DFT results

Within PBEsol on HSE06 geometries, a defect pair of an oxygen self-interstitial and a substitutional aluminum impurity at the lanthanum site (O_i–Al_La) in hexagonal La2O3 (space group P-3m1, trigonal) (charge +1, spin 1/2, about C1 symmetry, nucleus: La with 7 O at 2.34 to 2.72 Å, 4.79 Å from the atom with the most spin) (remark: the isotropic part lacks core polarization) is found to have a ¹³⁹La isotropic hyperfine coupling constant of 19.1 MHz and an anisotropic ¹³⁹La hyperfine coupling constant b (A∥ = a + 2b) of 6.00 MHz.